Computed values

Y5Ge4 (Cmce), (010) surface; the study of adsorption in HSE06+D4 (starting from r²SCAN's structures); ΔE_ads of O (HSE06-D4) -3.768 eV
Rh2BiSb(11-20) (P-6m2); GGA-PBEsol; specific surface energy 1.2 J/m^2
Be8GaSn7As16 (I-4), (100) surface; r²SCAN; specific surface energy 0.8 J/m^2
MnNb3S6 (P6322); r²SCAN; modulus of elasticity in shear 52 GPa; modulus of elasticity 127 GPa
Ca3Al2O6 (I4/mmm); r²SCAN; vertical energy gap from the conduction band edge to the next band up 1.24 eV; smallest energy separation to the next band among states near the valence band maximum 0.16 eV; effective hole mass mh* along the direction of smallest mass 0.72 m₀; depth of the highest opposite-spin valence state below the valence band maximum 0.00 eV; VB1–VB2 splitting at the VBM 0.20 eV
ScNi2(110) (Fd-3m), NM calculation; r²SCAN; specific surface energy 2.1 J/m^2
ZnBeGe2N4 (Pc); HSE06 with spin-orbit coupling where it matters, over all directions; average electron effective mass 0.29 m₀
NdTa2O6F(110) (Imma), atoms: as cut; r²SCAN+rVV10 (remark: 4f levels left out); ionization energy (IE) calculated with a semilocal XC functional 8.74 eV; electron affinity Eea calculated with a semilocal XC functional 5.05 eV